Computed values

[DFT (r2SCAN)] Ni6Cd2CN (space group P4/mmm): magnetic moment = 0.00 μ_B/atom
[DFT (r2SCAN)] A15 Nb3Si (space group Pm-3n), Be_i center: relaxation volume Ω_rel of an interstitial beryllium atom = 12.9 Å³, difference in total cell magnetic moment (with minus without one interstitial Be atom) = 0.00 μ_B
[band alignment in G0W0 (on r²SCAN's bands)] AgZnGaTe3 (110) surface (space group I-42d): EA (G0W0, most stable surface) = 4.41 eV
[DFT (r2SCAN)] CdAlSbS (120) surface (space group Pna21): γ_surf = 0.45 J/m^2
[DFT (r2SCAN)] Fe2Rh5Si (100) surface (space group Pbam): workfunction = 4.35 eV
[G0W0 with spin-orbit coupling] hafnon (HfSiO4): calculated VBM–CBM gap = 8.25 eV [lab value: HfSiO4 (amorphous): band gap = 6.0 eV]
[r²SCAN+rVV10] OsIn31P32 (space group P-43m): formation enthalpy = -0.31 eV per atom
[DFT (r2SCAN)] InB3O6 (111) surface (space group C2): γ_surf = 0.59 J/m^2
[r²SCAN+rVV10] Sc5SbTe5 (space group C2/m), Ne_i center: Ne–host binding energy for a single guest atom = -0.56 eV, relaxation volume Ω_rel of an interstitial neon atom = 10.6 Å³, difference in total cell magnetic moment (with minus without one interstitial Ne atom) = 0.00 μ_B
[the study of a defect (r²SCAN+rVV10, against HSE06's band edges)] ZnInAsSe (space group R3m), H_i center: defect formation energy for a midgap Fermi level, minimized over the allowed atomic chemical potentials = 1.84 eV
[evGW0 from r²SCAN] Mg2VN3 (space group Cmc21): minimum vertical QP gap in eigenvalue-only self-consistent GW with fixed W (evGW0) = 4.05 eV
[an optimally tuned hybrid with spin-orbit coupling] Y2Sc4O9 (space group P-3c1): calculated VBM–CBM gap = 6.73 eV